Computed values

Crystal & Symmetry & Case & Theory & Remark & Result \\
\hline
InAl$_3$P$_4$ & P$\bar{4}$3m, No. 215 & vanadium substituting for Al, an ordered alloy & DD-RSH-CAM & - & nearest-neighbour V–P distance, charge state 0 2.42 Å; magnitude of the V displacement from its lattice site for defect charge 0 0.01 Å; nearest-neighbour V–P distance, charge state -1 2.48 Å; magnitude of the V displacement from its lattice site for defect charge -1 0.11 Å \\
pre-reaction complex of the gas-phase oxidative addition IrH(CO)$_3$ + CH$_3$CH$_2$I → IrH(C$_2$H$_5$)I(CO)$_3$ & - & singlet & PW6B95-D3(BJ)//ωB97X-D3(BJ) & not checked against measurements & relative enthalpy at 298 K (vs. separated reactants) -30.0 kJ/mol \\
nitrogen dangling bond with two Si neighbours and one Ga neighbour plus an added F atom, near the interface of Si$_3$N$_4$ grown on the polar faces of GaN & - & 1.1 Å into the amorphous Si3N4 from interface 1, the Ga face, (0001), of GaN against Si3N4 & HISS & one site in one model; a lower structure may be missing; the passivant doesn't stay bonded at the defect; the defect moves or rebonds away from this site; the same calculation in HSE06 missed its lab check & defect transition level (-1/-2) above E$_V$ of GaN 2.25 eV \\
clean Ge(100)-p(2×2) with buckled dimers & - & adsorbed product of the step AlMe2(OiPr) → AlMe(OiPr)* + Me*, coverage 0.78 per nm² & r²SCAN on r²SCAN+rVV10 geometries & the product may have lower forms & change in vacuum level on adsorption (after minus before) -0.86 eV \\
a-Ga-Zn-O (cation ratio Ga:Zn = 1:2) & - & Zn atom (bonded to 4 O; 2.06 Å from the defect) at an O vacancy (charge +2; the missing O was bonded to 1 Ga and 2 Zn; nearest metals Zn at 2.1 Å, Zn at 2.1 Å, Ga at 2.5 Å, Zn at 2.9 Å and Zn at 3.3 Å) & HSE06 on r²SCAN geometries & such values missed their lab check; a learned potential made the glass; includes a lasting rearrangement of the glass & ⁶⁷Zn quadrupolar coupling constant C_Q 16.3 MHz \\
gas-phase proton-transfer reaction BCl$_3$ + (CH$_3$)$_3$CNH$_2$ → BCl$_2$NHC(CH$_3$)$_3$ + HCl & - & - & PW6B95-D3(BJ)//ωB97X-D3(BJ) & the same calculation in ωB97M-V missed its lab check on activation energies & enthalpy of activation at 298 K (singlet pathway, from separated reactants) 6.0 kJ/mol \\
InAlP$_2$ & P$\bar{4}$m2, No. 115 & $\mathrm{Sn_{In}}$ center & HSE06 hybrid DFT & a lower state may be missing; a charge may not be stable; this method missed its lab check on levels & zero-phonon transition energy for hole capture by the q = 0 defect 2.11 eV; E$_{rel}$ (h⁺ capture at q = 0) 0.14 eV; average vibrational quantum for hole capture by a center of charge 0 40 meV; lower-bound Huang-Rhys factor for capture of a hole by the defect with charge 0 3.6; classical activation barrier to radiationless hole capture at a centre of charge 0 6.71 eV; PL band maximum ħω_max for radiative capture of a VBM hole in charge state 0 1.97 eV \\
rutile TiO2 & P42/mnm & Al on Ti's site next to Ga on Ti's site, charge -1, spin 1/2, about C1 symmetry, nucleus: Ti with 6 O at 1.82 to 2.19 Å, 2.19 Å from the atom with the most spin & r²SCAN on HSE06 geometries & this charge is never the stable one; in a test radical the isotropic part was over 25% off the all-electron value & A$_{iso}$(⁴⁷Ti) 3.20 MHz; dipolar hyperfine constant T for ⁴⁷Ti (A∥ = a$_{iso}$ + 2T) -0.19 MHz \\
the aqueous cleavage of the Si-O bond of Si(CH=CH2)(CH3)2-OSiH3 (a cluster model of a silylated oxide or low-k film) by H3PO4 & - & 3 further explicit waters, etchant at 1 mol/L, direct path with no adduct & PBE0-D3(BJ)/SMD//B3LYP-D4 & this method missed its lab check & ΔG‡ at 25 °C (maximum rise in G from the reactants or any prior minimum) 96.9 kJ/mol; log10 of the Eyring rate constant per bond (s⁻¹) at 25 °C and 1 M etchant -4.2 \\
reaction Al(C2H5)(Cp)* → Al(C2H5)* + (Cp)* on Al-terminated D023-ZrAl3(110) & - & - & harmonic transition-state theory on RPBE//rev-vdW-DF2 & no saddle, as the path falls straight to the products & log10 of the rate constant of the forward reaction in s⁻¹ at 200 °C 13.0; log10 of the rate constant of the forward reaction in s⁻¹ at 300 °C 13.1; log10 of the rate constant of the forward reaction in s⁻¹ at 400 °C 13.1; log10 k$_b$ (s⁻¹ per site, unit coverages) at 300 °C 8.4 \\
SnS-type single-layer PbGeSSe (top sublayer Ge + S, bottom sublayer Pb + Se) & - & in a form with no polar shift, on the polar form's lattice & r²SCAN+rVV10 & not checked against measurements & energy relative to the polar phase 460.00 meV per 4-atom cell \\
rock salt ZnO with Se on 4.17% of the anion sites & - & stress-free, Zn48O46Se2 cell & r²SCAN+rVV10 & - & volume per cation site 20.01 Å3 \\
pristine Ni(111) & - & ordered monolayer of the alkyne C20H38 (R-C≡CH → RCC* + ½ H2, R = octadecyl) & rev-vdW-DF2 & not checked against measurements; a small difference, which magnifies errors & differential reaction energy per molecule from 3.85 to 4.81 molecules/nm² (negative = favorable) -2.9 eV; differential reaction energy per molecule from 4.81 to 5.50 molecules/nm² (negative = favorable) -3.4 eV \\
amorphous indium gallium zinc oxide with an atomic ratio of In:Ga:Zn = 3:1:2 & - & O atom (bonded to 1 Ga and 2 Zn; 2.80 Å from the defect) at interstitial H (charge -1; as a hydroxyl; nearest metals Zn at 2.6 Å, In at 2.8 Å, Ga at 2.8 Å, In at 2.8 Å and Zn at 2.9 Å) & r2SCAN meta-GGA & such values missed their lab check; a learned potential made the glass; it may ionize in a larger cell; metals trap two of the electrons, and in HSE06 such forms are almost never as stable as charge +1 & C_Q(¹⁷O) 4.57 MHz; η$_Q$ 0.08 \\
α-cristobalite SiO$_2$(101) (4.9 single Si–OH per nm²) modified with HCl at 4.9 nm⁻² & - & recoil ejection of HCl from the surface, kick along the outward normal to the group HCl as a whole, which has no covalent bonds to the surface and whose H lies 0.34 Å below the highest atom, 1.63 nm² cell at 0 K & RPBE on r²SCAN geometries & not checked against measurements & frozen-fragment dissociation energy for loss of neutral HCl 0.37 eV \\
amorphous In-Ga-Zn oxide (In:Ga:Zn = 3:2:1) & - & O atom (neighbours Ga at 1.82 Å (which has 4 O), Zn at 1.95 Å (4 O), Ga at 1.98 Å (5 O)), defect-free, quenched sample 6, 1 eV broadening, energy scale calibrated to ZnO's measured peak & r²SCAN with half a core hole & not checked against measurements; a learned potential made the glass & O K-edge XAS peak cross-section (1st of 3 peaks) 1.29 Mb; O K-edge XAS peak cross-section (peak 2 of 3) 0.91 Mb; photoabsorption cross-section σ at the 3rd of 3 O K-edge peaks 0.41 Mb \\
hexagonal La2O3 & P-3m1 & interstitial H next to interstitial H, charge 0, C2h symmetry, atom: the other of the defect's two H, with 1 H and 3 La as neighbours & r2SCAN meta-GGA & - & on-site IFC along the stiffest principal axis (rest of the lattice fixed) 33.7 eV/Å²; intermediate principal value of the onsite force-constant tensor Φ$_{ii}$ (all other atoms clamped) 1.68 eV/Å²; minimum principal value of the onsite force-constant tensor Φ$_{ii}$ (all other atoms clamped) 1.52 eV/Å²; harmonic zero-point energy difference (H minus D) 64 meV \\
clean Ir(100) surface after uptake of 6.8 Cl atoms/nm² & - & reaction 1/2 Cl2(g) → Cl(surface), 1.18 nm² cell & rev-vdW-DF2//r²SCAN+rVV10 & r2SCAN+rVV10 missed its lab check & mean differential reaction energy over the range from zero to this coverage -2.04 eV; mean ΔE$_{rxn}$ from 3.4 nm⁻² up to this coverage -2.01 eV \\
the aqueous cleavage of the Si-Si bond of Si(OH)3-SiH(SiH3)2 (a cluster model of silicon) by F⁻ & - & 3 further explicit waters, etchant at 1 mol/L, associative path & ωB97M-V/SMD//B3LYP-D4 & this method missed its lab check & ΔG of the product complex vs. separated reactants (25 °C) -73.9 kJ/mol \\
m-ZrO$_2$ in P21/c co-substituted on the anion sublattice by N (1.56%) and Cl (1.56%) & - & stress-free, Zr32O62NCl cell & DFT-LDA & not checked against measurements & tr(ε$_∞$)/3 5.41 \\
reaction Pt(MeCp)(CH3)3* + H* → Pt(MeCp)(CH3)2* + CH4* on Pt(111) & - & - & harmonic transition-state theory on r²SCAN+rVV10//rev-vdW-DF2 & the same calculation in rev-vdW-DF2 missed its lab check on barriers; an adsorbate's ring lies on the surface, and has nearly left its metal & log10 k$_b$ (s⁻¹ per site, unit coverages) at 300 °C -16.6 \\
Si(110) surface with all other sites capped by H & - & band of the bend of SiH bonded to Ge and two Si (2 modes per cell) beside the reacting site before the step Si2H6(g) → Si2H5* + H* (at two bonded surface atoms (bare Ge and bare Ge)), 1.3 nm² cell & DFT (PBEsol) & - & intensity-weighted mean harmonic frequency 583 cm⁻¹ \\
4H-SiC & - & $\mathrm{Mg_{Si}}$–$\mathrm{F_{C}}$, 4H polytype, charge 0, spin 1/2, on the hexagonal site of C and the quasi-cubic site of Si, about C1 symmetry, nucleus: Si with 4 C at 1.87 to 1.90 Å, 3.11 Å from the atom with the most spin & r²SCAN on HSE06 geometries & this charge is never the stable one & atomic spin population (Voronoi partitioning) 0.008 electrons \\
HCOOH(a) → HCO(a) + OH(a) on Mo(321) precovered with 2.7 × 10¹⁴ CH$_2$CHCH$_2$/cm² & - & 1.11 nm² cell & RPBE//rev-vdW-DF2 & not checked against measurements & surface reaction energy ΔE, each adsorbate in its own cell -1.28 eV \\